NiIn4 in Ccce, +2% biaxial strain in the (001) plane by PBEsol (remark: doubtful: the cell's symmetry or starting geometry may have kept it from a lower structure) → elastic strain energy 8.462 meV/atom, average in-plane normal stress (+ tensile, − compressive) 2.195 GPa
Ni2CoRuSi8 in R-3m, No. 166, +2.4% equibiaxial strain in (11-20) by MACE-MPA-0 (machine-learned potential) → elastic strain energy 9.042 meV/atom, average in-plane normal stress (+ tensile, − compressive) 4.242 GPa